Calculated properties

DFT-PBEsol run on diffusion of Mn along the Σ11 (113)[1-10] symmetric tilt GB in fcc Cu (remark: the same calculation in r2SCAN missed its lab check) finished: solute segregation energy from the preferred site in bulk copper (negative for binding) = -0.07 eV